Calculated properties

At the rVV10 level, Hf3Ti2In3 [#193] (remark: doubtful: it includes the strain energy of another functional's geometry) shows a heat of formation of -0.08 eV/atom. At the r²SCAN level, a neutral missing N atom (v_{N}) (site 2 of 4) in Zr2MoN3 [#12] (36-atom supercell, elemental reference states) shows a formation enthalpy of 2.81 eV. At the r²SCAN level, VAu [#11] shows a lowest zone-centre optic mode frequency (negative when imaginary) of 31.95 cm-1. According to r²SCAN, the (10-10) Ta2C surface [#162] (d_slab = 12.4 Å) has a theoretical energy gap of 0.00 eV. When bulk Ta2C (hexagonal L'3 type, P63/mmc) is measured, the band gap is 0 eV (a metal, no gap). At the vdW-DF2 level, a sheet of MgSn4ZnO6 (remark: doubtful) shows an ionization potential of 5.39 eV. According to HISS, the (311) Pd3In surface [#221] (d_slab = 3.6 Å) has a theoretical energy gap of 0.00 eV. According to BLYP, the (001) surface of TiPd8 [I4/mmm] (5.8 Å film) (remark: doubtful: it includes the strain energy of another functional's geometry) has an E_surf of 1.15 J/m². According to PET-MAD-S 1.6 (machine-learned potential), a Te-for-Se substitution (Te_{Se}) (site 1 of 6) in CdZn5Se6 [#8] (1 in every 18 substituted) has a substitutional energy of 0.57 eV. At the GGA-PBEsol level, Al5N3As2 [#5] shows a hole effective mass (harmonic mean over directions) of 1.117 m_e. At the r²SCAN level, the (100) UFe2Si2 surface [#139] (d_slab = 7.8 Å) (remark: doubtful) shows an E_surf of 2.14 J/m². According to GAM, Cu2ZnAlSe4 [I-42m] has a density of states within about 0.4 eV of the Fermi energy of 0.509 states/eV per atom. According to HSE06, a neutral missing Zn atom (v_{Zn}) in BaCaMgZn [#216] (supercell of 32 atoms) has a density of states within about 0.4 eV of the Fermi energy of 0.748 states/eV per atom. At the r²SCAN level, Zr substituting for Ti in CaTi2O4 [Cmcm] (1 in 12) shows a density of states within about 0.4 eV of the Fermi energy of 0.414 states/eV per atom. According to r²SCAN, the (10-11) VCu2 surface [#191] (d_slab = 10.0 Å) has a density of states within about 0.2 eV of the Fermi energy of 0.525 states/eV per atom. According to r²SCAN, neutral antisite Sn on the Pd sublattice (Sn_{Pd}) (site 2 of 2) in Pd3Sn [#139] (supercell size: 32 atoms, chemical potential limit: Pd-rich) has a formation enthalpy of 3.25 eV. According to PET-OMAD-S (machine-learned potential), Al5P2AsSb2 [#44] (remark: without LO-TO splitting) has a maximum zone-center phonon frequency (no LO-TO splitting) of 417 cm-1. According to SG4, Ni on a lattice site (Ni_{Ti}) (14-fold site) in ω-Ti (1 in every 36 substituted) has a density of states within about 0.4 eV of the Fermi energy of 1.216 states/eV per atom. At the r²SCAN level, a Ti-for-Ga substitution (Ti_{Ga}) in chalcopyrite AgGaS2 [#122] (1 in every 8 substituted) shows an a-axis length of 5.735 Å, a c of 10.52 Å, a mean distance between the dopant and its 4 nearest neighbours of 2.349 Å and a ΔV/V (per-atom volumes) of 0.617 %. At the HSE06 level, neutral antisite Ga on the Co sublattice (Ga_{Co}) in Mg2Co3Ga [#166] (24-atom supercell, elemental reference states) (remark: doubtful: it includes the strain energy of another functional's geometry) shows a formation enthalpy of 0.28 eV. At the r²SCAN+SOC level, a neutral missing As atom (v_{As}) in La4GeAsS2 [#10] (32-atom supercell, elemental reference states) (remark: doubtful: it includes the strain energy of another functional's geometry) shows a formation enthalpy of 4.31 eV. According to r²SCAN+rVV10, a S-for-Br substitution (S_{Br}) (site 1 of 3) in ZrIBr2 [#38] (1 in every 16 substituted) has a theoretical ε(lowest unoccupied) − ε(highest occupied) of 0.000 eV. At the HSE06 level, the (11-20) CoNiCu4 surface [#156] (d_slab = 7.5 Å) (remark: doubtful) shows a WF of 4.29 eV. At the GGA-PBEsol level, Ag on a lattice site (Ag_{Fe}) in bcc Fe [#229] (1 in every 32 substituted) (remark: doubtful) shows a cell spin magnetic moment of 66.22 μB. At the HSE06 level, a neutral missing Sr atom (v_{Sr}) in SrPtAl6 [#123] (32-atom supercell, elemental reference states) (remark: doubtful: it includes the strain energy of another functional's geometry) shows a formation enthalpy of 3.03 eV. At the SCAN+rVV10 level, a F-for-O substitution (F_{O}) (site 1 of 2) in La6CN2O3 [#12] (16.7% F-doped) shows a density of states within about 0.4 eV of the Fermi energy of 0.282 states/eV per atom. According to LDA, RbNaPtC6N6 [#149] has an electron band mass of 2.57 m_e. At the AM05 level, a neutral Te interstitial (Te_{i}) in CdHg2SeTe2 [#44] (30-atom supercell, elemental reference states) (remark: doubtful: it includes the strain energy of another functional's geometry) shows a formation enthalpy of 1.34 eV. At the r²SCAN level, Sc5SbTe4 [#87] shows a heat of formation of -1.28 eV/atom. At the r²SCAN level, La4Pt2Pd2As3P [#44] shows a heat of formation of -1.46 eV/atom. At the r²SCAN+rVV10 level, Ru2Sn3Pb [#42] shows a heat of formation of -0.04 eV/atom. According to PET-MAD-S 1.6 (machine-learned potential), Li2Al2Se3S [#5] has an incompressibility of 41 GPa. At the PET-MAD-S 1.6 (machine-learned potential) level, a neutral In vacancy (site 2 of 2) in In2NAs [Pmc21] (32-atom cell, from the pure elements) shows a formation enthalpy of 3.27 eV.